DFT results

DyGa$_{3}$ (space group R$\bar{3}$m) by DFT-r2SCAN => states at the Fermi level 0.27 per eV per atom
PdTe5 (space group P2/m) by r2SCAN+rVV10 => states at the Fermi level 0.38 per eV per atom